Calculated properties

Task: estimate the r2SCAN ΔSCF on r2SCAN+rVV10 geometries result for a Hf atom (in C6H16HfN2; bonded to 2 N, and to 2 O of the surface) of the adsorbed product of the step O-H* + O-Hf(NEtMe)3* → (O)2Hf(NEtMe)2* + HNEtMe (earlier: Hf(NEtMe)4 binds at O-H and loses NEtMe as HNEtMe) on OH/H-terminated Si(100)-(2×1) (one of each per dimer, all OH on the same side of the dimer row) (surface concentration Γ = 0.85 nm⁻²) (remark: not checked against measurements; the product may have lower forms; less sure for a transition metal in a compound).
Answer: initial-state part of the Hf 4f7/2 shift (relative to Hf bonded to 4 N in gaseous Hf(NEtMe)4) 1.08 eV

Task: estimate the r2SCAN ΔSCF on r2SCAN+rVV10 geometries result for a Hf atom (bonded to H and 4 Br) of intact adsorbed HfBr4 on (2×1)-reconstructed Si₀.₅Ge₀.₅(100) with each dimer atom capped by a single H (surface concentration Γ = 0.82 nm⁻²) (remark: not checked against measurements; one random arrangement of the alloy; less sure for a transition metal in a compound).
Answer: initial-state term of ΔE_B(Hf 4f7/2) relative to Hf attached to 4 Br in HfBr₄ gas -0.36 eV

Task: estimate the r2SCAN ΔSCF on r2SCAN+rVV10 geometries result for a Hf atom (in C9H24HfN3; bonded to 3 N, and to 3 O of the surface) of the adsorbed product of the step Hf(NEtMe)4 → Hf(NEtMe)3* + NEtMe* on clean α-Al₂O₃(0001) (surface concentration Γ = 0.73 nm⁻²) (remark: not checked against measurements; the product may have lower forms; less sure for a transition metal in a compound).
Answer: initial-state part of the Hf 4f7/2 shift (relative to Hf bonded to 4 N in gaseous Hf(NEtMe)4) 2.22 eV

Task: estimate the r2SCAN ΔSCF on r2SCAN+rVV10 geometries result for a Hf atom (in Cl3Hf; bonded to 3 Cl, and to 2 O of the surface) of the adsorbed product of the step HfCl4 → HfCl3* + Cl* on bare hexagonal La₂O₃(0001) surface (surface concentration Γ = 0.83 nm⁻²) (remark: not checked against measurements; the product may have lower forms; less sure for a transition metal in a compound).
Answer: initial-state term of ΔE_B(Hf 4f7/2) relative to Hf attached to 4 Cl in HfCl₄ gas -2.35 eV

Task: estimate the r2SCAN ΔSCF on r2SCAN+rVV10 geometries result for a surface Hf atom (bonded to 4 F and 4 O; 2.2 Å below the adsorbate-free surface's top heavy atom; one of 2 alike) beside reacted HfI4 (split into HfI3 (on F) and I (on Hf)) on fluorinated m-HfO₂(1̄11) slab with 18.3 F atoms per nm² of surface (surface concentration Γ = 0.76 nm⁻²) (remark: its lab check passed, but had no case like this; the surface is metastable, as it has a lower form; other products may be lower; less sure for a transition metal in a compound).
Answer: initial-state contribution to the Hf 4f7/2 core-level shift relative to the substrate peak 0.65 eV

Q: What does r2SCAN ΔSCF on r2SCAN+rVV10 geometries give for a Hf atom (in Cl3Hf; bonded to 3 Cl, and to As of the surface) of the adsorbed product of the step HfCl4 → HfCl3* + Cl* on pristine GaAs (110) facet (surface concentration Γ = 0.74 nm⁻²) (remark: not checked against measurements; the product may have lower forms; less sure for a transition metal in a compound)?
A: The initial-state term of ΔE_B(Hf 4f7/2) relative to Hf attached to 4 Cl in HfCl₄ gas is 0.22 eV.